formula & symmetry & case & theory & remark & substitution energy E$_{sub}$ [eV] \\
\hline
ZrSi$_{2}$ & Fddd, #70 & germanium atom occupying a silicon lattice site, site fraction 1/24 & PET-OMat-S (machine-learned potential) & - & 0.03 \\
Y$_{2}$Sc$_{2}$AlN$_{5}$ & R3m, #160 & sulfur atom occupying a nitrogen lattice site (next to 6 Y), site fraction 1/15 & DFT (LDA) & doubtful: it includes the strain energy of another functional's geometry & 1.25 \\
GeSSe & P3m1, #156 & phosphorus atom occupying a sulfur lattice site, site fraction 1/9 & PBE+D3(BJ) & - & 1.51 \\
rock-salt SnTe & Fm-3m & Se substituting for Te, 1 in 16 & DFT (LDA) & doubtful: it includes the strain energy of another functional's geometry & -0.15 \\
Hf2Ta2NbC5 & Cm & Zr substituting for Ta (site 2 of 2), 1 in 6 & DFT-r2SCAN & - & -0.70 \\
LaYAl$_{2}$O$_{6}$ & Imm2, #44 & strontium atom occupying a lanthanum lattice site, site fraction 1/4 & PET-OMAD-S (machine-learned potential) & - & -0.30 \\
CsCl-type CaHg & - & aluminum atom occupying a mercury lattice site, site fraction 1/16 & MACE-MPA-0 (machine-learned potential) & - & 0.74 \\
BaCu$_{2}$As$_{2}$ & I4/mmm, #139 & aluminum atom occupying a copper lattice site, site fraction 1/10 & PET-OMAD-S (machine-learned potential) & - & -0.58 \\
Zr8CN7 & P-1 & O substituting for N (site 2 of 4), 1 in 14 & DFT-r2SCAN & - & -1.61 \\
Li$_{3}$Ga$_{2}$ & R$\bar{3}$m, #166 & aluminum atom occupying a gallium lattice site, site fraction 1/14 & DFT-PBEsol & - & 0.36 \\
InSb$_{3}$Te$_{6}$ & R3m, #160 & chlorine atom occupying a tellurium lattice site (site 2 of 6), site fraction 1/24 & r²SCAN+D3(BJ) & - & -0.48 \\
Ge$_{2}$SiN$_{4}$ & Imma, #74 & antimony atom occupying a germanium lattice site (6-fold site), site fraction 1/8 & DFT-PBEsol & - & 3.44 \\